PET-MAD-S 1.6 (machine-learned potential) gives Na2Tl6TeBr7 [Cm] (middle pair) a pair association energy (negative favors association) of -0.172 eV.
r2SCAN gives a neutral Al-on-Ni antisite in NiAlS2 [I-42d] (32-atom cell) a density of states within about 0.4 eV of the Fermi energy of 0.324 states/eV per atom, a spin polarisation in the vicinity of the Fermi level of -95.44 %, a cell spin magnetic moment of 5 Bohr magnetons and a max. atomic spin moment ms of 0.779 Bohr magnetons.
r2SCAN predicts that the (10-10) surface of YAuSi [P-62m] (6.0 Å film) has a density of states within about 0.2 eV of the Fermi energy of 0.484 states/eV per atom.
PBEsol predicts that As substituting for Ge (site 3 of 5) in SnGe5Si8 [Imm2] (1 in 10) (remark: doubtful) has a substitution energy of 0.48 eV.
PBEsol predicts that neutral Mn on the Pd site (4-fold site) in tetragonal Pd3MnCa2As4 [P-4m2, No. 115] (30 atoms per supercell, pure elements as reference) has a ΔEf of 1.26 eV.
r²SCAN+D3(BJ) predicts that an ultrathin sheet of trigonal MnS2O6F2 [P-3, No. 147] (3-layer-thick film) has a magnetic moment of 0.45 μB per atom.
r2SCAN predicts that a neutral vacant N site (site 3 of 3) in hexagonal W4TaN5 [P-6m2, No. 187] (periodic cell with 40 atoms) has an average nearest-neighbor outward relaxation at the defect site of -0.047 angstrom and a maximum displacement of a host atom from its unrelaxed position of 0.091 angstrom.
PBEsol predicts that the (010) surface of BaPbHgO2Br2 [Cm] (8.2 Å film) has a computed smallest direct gap of 2.833 eV.
r2SCAN gives Pd-site Zr in L12 SnPd3 [Pm-3m, No. 221] (on 1 of 24 sublattice sites) a computed electronic gap between occupied and empty levels of 0.000 eV.
r²SCAN+rVV10 predicts that tetragonal Ag2MgGeS4 [I-4, No. 82] has an average electron effective mass of 0.22 mₑ.
PET-MAD-S 1.6 (machine-learned potential) gives orthorhombic Al2V2B [Amm2, No. 38] (remark: doubtful: the cell and its end members may not have kept one structure) a mixing energy relative to V2B3 and V2Al3 in the Cmcm structure of 243.9 meV atom⁻¹.
PBEsol gives monoclinic MoZr2O6 [C2/m, No. 12] a magnetic moment of 0.22 μB per atom.
AM05 predicts that Al substituting for Ge (site 1 of 3) in Ge5Si7 [P2] (1 in 10) (remark: doubtful: it includes the strain energy of another functional's geometry) has a substitution energy of 0.80 eV.
r2SCAN gives monoclinic Mg8SiGe3O16 [Pm, No. 6] a density ρ of 3.863 g/cm3, an average distance from each atom to its closest neighbor of 1.820 angstrom, an a-axis lattice constant of 4.870 angstrom, a cell parameter along the b axis of 5.999 angstrom, a cell parameter along the c axis of 10.25 angstrom and a β (conventional cell) of 90.04 deg.
r²SCAN+D4 predicts that a trigonal ZnCd2SSe2(11-20) slab [P3m1, No. 156] (8.3 Å thick film) has a CBM depth below vacuum of 4.02 eV.
SG4 gives Sn-site Ge in antiperovskite SnCa3O (on 1 of 8 sublattice sites) a substitution energy of 0.44 eV.
PBEsol gives Ti2FeAl3 [P63/mmc] a formation energy of -0.37 eV per atom.
r²SCAN+rVV10 predicts that a neutral vacant Te site (site 2 of 3) in monoclinic Mo2W2S5Te3 [Pm, No. 6] (24 atoms per supercell, pure elements as reference) has a ΔEf of 2.65 eV.
AM05 gives a tetragonal AgBaSF(100) slab [P4/nmm, No. 129] (16.8 Å thick film) a CBM depth below vacuum of 2.27 eV.
r2SCAN predicts that orthorhombic Zr6CdMg [Cmmm, No. 65] has a computed Eg of 0.00 eV.
OFR2 gives neutral Zn on the Au site (next to 2 Ag, 3 Au and 7 Zn) in monoclinic Zn5Ag2Au5 [C2/m, No. 12] (36 atoms per supercell, pure elements as reference) (remark: doubtful: it includes the strain energy of another functional's geometry) a ΔEf of 0.37 eV.
PBEsol predicts that the (110) surface of pyrite-type GeN2 [Pa-3] (9.9 Å film) has a workfunction of 5.01 eV.
r²SCAN+SOC predicts that a tetragonal Ru2WTa3(101) slab [P4/mmm, No. 123] (12.0 Å thick film) has a computed Eg of 0.00 eV.
r2SCAN predicts that neutral Nb on the Mo site (site 1 of 6) in orthorhombic Al4Mo11Nb [Amm2, No. 38] (periodic cell with 32 atoms) has an average nearest-neighbor outward relaxation at the defect site of 0.010 angstrom and a maximum displacement of a host atom from its unrelaxed position of 0.018 angstrom.